DFT-r2SCAN predicts that ZrTiVN3 [P3m1] (under uniaxial strain of +0.8% in the [1-100] direction) has a calculated E_g of 0.00 eV.
DFT-PBEsol predicts that NaLiNb2O6 [R3] (biaxial ε_∥ = -1%, (11-20) plane) has a strain energy of 1.814 meV atom⁻¹ and a half-trace of the in-plane stress tensor (compression negative) of -2.391 GPa.
DFT-PBE predicts that rock-salt ZnTe has a c44 of 17.21 GPa, a Poisson's ratio (Voigt–Reuss–Hill average) of 0.334, a longitudinal wave speed c_L in a polycrystal of 3.509 km s⁻¹, a transverse wave speed c_T in a polycrystalline solid of 1.751 km s⁻¹ and a Debye temperature from elastic wave velocities of 203.3 K. In the lab, ZnTe (F-43m) shows a Poisson's ratio of 0.31, a longitudinal speed of sound of 3.8 km/s (298 K) and a Debye temperature of 223 K.
revTPSS predicts that Cd4Hg2SeSTe4 [C2] (remark: doubtful: it includes the strain energy of another functional's geometry) has a formation energy from the elements of -0.29 eV per atom.
EAM (force field) predicts that Co2PdNi [P-6m2] has a polycrystalline shear modulus in the Voigt-Reuss-Hill approximation of 60.69 GPa, a VRH-averaged elastic modulus E of 163.0 GPa, a c11 of 254.2 GPa, a c12 of 145.9 GPa, a c13 of 115.2 GPa and a c33 of 294.1 GPa.
DFT-PBE gives Au4VO4 [I-42m] (under uniaxial strain of +3% in the [001] direction) a density of states within about 0.2 eV of the Fermi energy of 0.351 states/eV per atom.
PET-OMAD-S (machine-learned potential) predicts that ordered PbSn0.5Ge0.5 [P-4m2] has a V/N of 34.8 Å^3/atom.
DFT-PBEsol gives inverse Heusler Mn2CoAl (biaxial ε_∥ = +1.6%, (001) plane) (remark: doubtful) a maximum local spin moment of 2.486 μB, a strain energy of 4.997 meV atom⁻¹ and a half-trace of the in-plane stress tensor (compression negative) of 4.499 GPa.
DFT-PBEsol predicts that BaSrHf2O6 [I-42m] has a mass per unit volume of 8.020 g cm⁻³, an avg. NN distance r_NN of 2.205 Å and a cell parameter a of 5.804 Å.
DFT-PBEsol gives ordered Ge0.3125Si0.6875 [Pm] (biaxially strained by +1% in the (001) plane, cell otherwise fixed) a directional harmonic mean hole mass ⟨1/m_h*⟩⁻¹ of 0.162 mₑ, a strain energy of 2.818 meV atom⁻¹ and a half-trace of the in-plane stress tensor (compression negative) of 2.118 GPa.
DFT-PBE predicts that CaLaAlO4 [I4mm] has a V/N of 12.4 Å^3/atom.
DFT-PBE gives Cu2InAlO4 [C2/m] (-1% uniaxial strain along [100]) (remark: doubtful) a directional harmonic mean hole mass ⟨1/m_h*⟩⁻¹ of 2.817 mₑ.